DFT results

[PBEsol+DMFT] TaNiP(100) surface (#62), 12.1-Å-thick slab: largest long-lived d-shell local moment in the paramagnetic state = 0.064 μ_B, highest instantaneous on-site magnetic moment of the d electrons = 1.000 μ_B, m*/m_band = 1.103
[r2SCAN+SOC] ZrTi3V8 (#156), Hf_Ti center (next to 1 Ti, 12 V and 3 Zr), 1 out of 9: density of states within about 0.4 eV of the Fermi energy = 1.687 states/eV per atom
[GGA-PBEsol] Ca2SnSe4(010) surface (#55), 5.8-Å-thick slab: surface energy σ = 0.6 J m⁻²
[GGA-PBEsol] SnTaO3(100) surface (#5), 5.2-Å-thick slab: ionization energy = 5.6 eV